{"compound": "monoclinic Tl2SbBr5", "space_group": "P2_1", "method": "PBE", "density [g/cm3]": 4.64, "energy above the convex hull of competing phases [meV atom⁻¹]": 18, "E_coh per atom [eV atom⁻¹]": 2.45}
{"compound": "orthorhombic W2Mn3B5 (tungsten manganese boride)", "space_group": "Amm2", "method": "r2SCAN", "density [g/cm3]": 10.34, "E_coh per atom [eV atom⁻¹]": 6.08, "electronic density of states at the Fermi level N(EF) [per eV per atom]": 0.304}
{"compound": "PbI2", "space_group": "P-3m1", "method": "PBE", "density [g/cm3]": 5.16, "energy above the convex hull of competing phases [meV atom⁻¹]": -674, "E_coh per atom [eV atom⁻¹]": 2.53, "measured": "density 6.2 g/cm³ (hexagonal, layered), cohesive energy 1.97 eV per atom"}
{"compound": "Li4SnS3", "space_group": "Pmmn", "method": "r2SCAN", "density [g/cm3]": 2.73, "energy above the convex hull of competing phases [meV atom⁻¹]": 80, "E_coh per atom [eV atom⁻¹]": 3.48}